DFT results

tin disulfide, neutral S vacancy in a sheet, supercell of 36 atoms by HSE06@PBE → electron affinity 4.85 eV
AlB2P3 (P3m1), (11-20) surface, 3.4 Å film by RPBE → electron affinity 3.87 eV
(110)-oriented rock-salt rubidium hydride surface (Fm-3m, #225), 16.8 Å thick layer by PBE+D4 → electron affinity 0.75 eV
(010)-oriented Al5InP3As3 surface (Cm, #8), 17.9 Å thick layer by HSE06@PBE → electron affinity 4.12 eV
(0001)-oriented β-tin nitride surface, 5.2 Å thick layer by DFT (PBEsol) → electron affinity 5.62 eV
(100)-oriented α-bismuth oxide surface (P2_1/c, #14), 10.8 Å thick layer by r2SCAN meta-GGA → electron affinity 1.83 eV
(11-20)-oriented BAlAsSb surface (R3m, #160), 7.8 Å thick layer by HSE03 → electron affinity 4.22 eV
(11-20)-oriented MgZnSSe surface (P3m1, #156), 6.0 Å thick layer by DFT (PBEsol) → electron affinity 3.39 eV
SnGeSSe (R3m), (11-20) surface, 6.0 Å film by DFT (PBEsol) → electron affinity 4.08 eV
Sn2SiGe3 (P3m1), (11-20) surface, 8.4 Å film, hydrogen-capped by DFT-LDA → electron affinity 3.44 eV
(100)-oriented MgCd4Se2Te3 surface (I-4m2, #119), 9.0 Å thick layer by DFT (PBEsol) → electron affinity 3.98 eV
wurtzite ZnO (P63mc), (10-10) surface, 5.6 Å film by PBE+D3+U → electron affinity 4.36 eV [observed: electron affinity 4.6 eV (single crystal, (10-10) face, sputtered and annealed, extrapolated to time zero after annealing, ARUPS)]
(110)-oriented SnSeS surface (Imma, #74), 5.3 Å thick layer by DFT (PBEsol) → electron affinity 4.70 eV
(10-10)-oriented TiSiC2 surface (P6_3mc, #186), 5.6 Å thick layer by DFT (PBE) → electron affinity 4.16 eV
PbSn3O4 (Pmm2), sheet, 2 layers by HSE06@PBE (remark: doubtful) → electron affinity 3.64 eV
tungsten ditelluride (R3m, #160), nanosheet, 3-layer by PBE0@PBE (remark: doubtful) → electron affinity 3.18 eV